According to DD-RSH-CAM, a substitutional Au impurity at the B site (AuB) in c-BN has a shortest Au–N separation, defect charge +2 of 1.89 Å, a magnitude of the Au displacement from its lattice site for defect charge +2 of 0.01 Å, a shortest Au–N separation, defect charge +1 of 1.92 Å, a magnitude of the Au displacement from its lattice site for defect charge +1 of 0.01 Å, a shortest Au–N separation, defect charge 0 of 1.92 Å and a magnitude of the Au displacement from its lattice site for defect charge 0 of 0.09 Å.